Crystal  System  Functional  Remark  Nb 3d5/2 binding energy (referenced to the Fermi level, calibrated to one measured line) [eV]
uncovered (111) face of CoSi₂ with a terminal silicon–cobalt–silicon trilayer  Nb atom (in Cl3Nb; bonded to 3 Cl, and to 4 Si and 3 Co of the surface) of reacted NbCl5 (split into Cl3Nb (on Co and Si) and 2 × Cl (on Si)), coverage 0.91 per nm²  RPBE ΔSCF on r²SCAN+rVV10 geometries  its lab check passed, but had no case like this; its calibration, in a metal, may not carry over; other products may be lower; less sure for a transition metal in a compound  203.68